Computed values

Crystal  Symmetry  System  Theory  Remark  Result
trigonal Al3Pt2  P-3m1  C at a vacancy of Pt near Pt on Al's site, in place of one Al atom on the 2d site  r²SCAN  -  C offset from the closest perfect-lattice Pt site 0.93 Å
Al_Ga with added F near the a-HfO2/a-InGaZnO4 interface  -  a-InGaZnO4 side of interface 1, d = 2.9 Å  r²SCAN  one site in one model; its depth differs with its charge; not checked against measurements  passivation energy with respect to molecular F2 for EF at midgap of amorphous InGaZnO4 (exothermic < 0) -2.10 eV; energy change on passivation from HF, evolving 1/2 H2, with the Fermi level at midgap of amorphous InGaZnO4 (exothermic < 0) 0.72 eV
Si30B8O72 model of borosilicate glass with four B for every 15 Si  -  one H2O molecule, at one cell's bottleneck, in a ring of 8 Si, 2 B and 10 O atoms, centred 2.21 Å from the nearest atom of the undisturbed glass, closest contact H to O 1.86 Å  PBE0-D3(BJ) on r2SCAN+rVV10 geometries  not checked against measurements; the glass is a bond-switching model; a lower path may be missing  Ea for permeation (highest transition state on the easiest route through the glass vs. the free gas) 0.50 eV; percolation barrier for diffusion through the glass, measured from the deepest site 1.00 eV
monoclinic O2Zr  -  Al_Zr–Ge_Zr, charge 0, spin 1/2, about C1 symmetry, nucleus: O with 1 Ge at 1.80 Å and 2 Zr at 2.26 to 2.32 Å, 2.45 Å from the atom with the most spin  r2SCAN on HSE06 geometries  a lower, rearranged state exists; in a test radical the isotropic part was over 25% off the all-electron value  ¹⁷O Fermi contact term -33.8 MHz; anisotropic part b of the ¹⁷O hyperfine interaction (A∥ = a_iso + 2b) -23.5 MHz
the reaction AlI* → Al* + I* on Al/Co-terminated CoAl(110) precovered with 6.6 O per nm²  -  0.91 nm² cell  rev-vdW-DF2  this method puts whole depositions too far uphill  ΔE_rxn (species adsorbed separately) 0.31 eV
amorphous gallium-zinc oxide (1:2 Ga:Zn)  -  O atom (bonded to 2 Ga and 2 Zn; 2.03 Å from the defect) at an O vacancy (charge +2; the missing O was bonded to 1 Ga and 3 Zn; nearest metals Zn at 2.1 Å, Ga at 2.3 Å, Zn at 2.5 Å, Zn at 2.7 Å and Zn at 2.9 Å)  LAK on r2SCAN geometries  such values missed their lab check; a learned potential made the glass; includes a lasting rearrangement of the glass  NQCC C_Q for ¹⁷O 4.39 MHz
the reaction Ta(CH3)3Cl2* + H* → Ta(CH3)3Cl* + HCl* on Si-terminated TaSi2(10-12) precovered with 13.8 H per nm²  -  1.53 nm² cell  RPBE//rev-vdW-DF2  the surface itself rearranges; the layer rearranges into a higher form than its reference, and a lower one may exist  activation barrier from reactants adsorbed at infinite separation 2.22 eV
amorphous 1:4:1 indium-gallium-zinc oxide  -  O atom (bonded to 1 In, 2 Ga and 1 Zn at 1.83 to 2.11 Å), undefected host, quenched structure no. 7  r²SCAN  such values missed their lab check; a learned potential made the glass  NQCC C_Q for ¹⁷O -2.70 MHz; asymmetry parameter η of the electric field gradient tensor 0.26
heavily doped Ge (Fd-3m) with O substituting for 1.56% of the host atoms (6.8×10²⁰ cm⁻³)  -  periodic array of neutral dopants, at the undoped r2SCAN lattice, site symmetry mm2, no spin-orbit coupling, conduction band edge taken at L  LAK on r2SCAN geometries  not checked against measurements; another form is close in energy, and other methods may prefer it  change in VBM energy due to doping, with the host atom cores as reference 0.040 eV; unfolded spectral weight of the valence band maximum 74 %; O-projected weight of the valence-band edge 0.6 %; ΔE_CBM (doped minus undoped, host cores aligned) 0.051 eV; conduction-band-edge spectral weight after doping 83 %; CBM weight on O 0.4 %
amorphous Ga-Zn oxide (Ga:Zn = 5:1)  -  O atom (bonded to 3 Ga; to 2 Ga and 1 Zn without the defect; 1.63 Å from the defect) at an O vacancy (charge +2; the missing O was bonded to 3 Ga; nearest metals Ga at 1.9 Å, Ga at 2.2 Å, Ga at 2.3 Å, Ga at 3.0 Å and Ga at 3.5 Å)  r²SCAN  not checked against measurements; a learned potential made the glass; without the cell's charged background, about 0.2 eV higher per unit of positive charge; with the core hole its sign may differ  initial-state ΔBE(O 1s) vs. the O mean in the defect-free film 0.18 eV; ΔEB(O 1s, initial state) with respect to the same site in the defect-free cell 0.23 eV
silicon vacancy with 3 added hydrogen atoms near the interface of Si2N2O on silicon(001)  -  distance from interface 1 into the Si: 3.5 Å  r²SCAN  one site in one model; a broken-symmetry spin state; an unsure charge correction; not checked against measurements  total binding energy with respect to 3 isolated H atoms (positive = stable), with the charge state held at +1 10.98 eV; energy to remove 3 H atoms to the free-atom limit, Fermi level at the top of the Si valence band 10.86 eV; dissociation energy into 3 free H atoms, Fermi level at midgap of Si 10.48 eV
gas-phase dissociation BMe3(thf) → BMe2(thf) + CH3  -  thf: tetrahydrofuran  CCSD(T)//ωB97X-D3(BJ)  not checked against measurements  D_0 4.23 eV
beta-N4Si3  P6_3/m  Hf_Si–Vac_N, at the N site with 3 Si neighbors (average distance 1.73 Å), spin moment 0 μB in the +3 charge state and 1 μB in the +2 charge state, with the +2 charge state in a metastable structure  HSE  one charge is never the lowest (negative U)  (3+/2+) defect level above the top of the valence band 0.48 eV; (3+/2+) defect level below the bottom of the conduction band 5.29 eV
beta-Ga2O3  -  Al_Ga–Zn_Ga, charge +1, spin 1, on the Ga site with 4 O at a mean 1.84 Å and the Ga site with 6 O at a mean 2.00 Å, about C1 symmetry, nucleus: O with 2 Ga at 1.91 to 2.02 Å and 1 Zn at 2.00 Å, 3.13 Å from the atom with the most spin  HSE  -  spin-up minus spin-down p occupation in the atom's PAW sphere 0.581 electrons
tetragonal O4SiZr  I4_1/amd  Re_Zr defect  r²SCAN  the spin is unsure  number of unpaired electrons in the -3 charge state 0.0; Re local moment for q = +2 (PAW sphere) 0.78 μB; Re local moment for q = +1 (PAW sphere) 1.64 μB; Re local moment for q = 0 (PAW sphere) 2.53 μB; Re local moment for q = -1 (PAW sphere) 1.74 μB; Re local moment for q = -2 (PAW sphere) 0.95 μB
B diffusion along the Σ17 (530)[001] symmetric tilt grain boundary in bcc Mo  -  -  RPBE  the same calculation in r2SCAN missed its lab check  Ea along [001], with any defect formation energy included 2.37 eV; Ea along [3-50], with any defect formation energy included 2.44 eV; change in diffusion activation energy from bulk to boundary (direction of lowest activation energy) 1.17 eV; Qgb − Qv + E_seg (minimum over directions, E_seg < 0 for segregation) -1.79 eV